HSE06 gives orthorhombic Sr-Ag-Bi compound SrAgBi in Cmc2$_{1}$ a calculated band gap of 0.00 eV.

HSE06 predicts that monoclinic ordered Sr$_{0.5}$Ca$_{0.5}$LaPt$_{4}$ in C2/m has a calculated band gap of 0.00 eV.

DD-r2SCANH predicts that rhombohedral ordered Mg$_{0.5}$Hg$_{0.5}$O in R$\bar{3}$m (under 16 GPa) has a calculated band gap of 3.26 eV.

LDA predicts that tetragonal Ca-Al-Nb-Ir compound CaAlNbIr$_{2}$ in I$\bar{4}$m2 has a calculated band gap of 0.00 eV.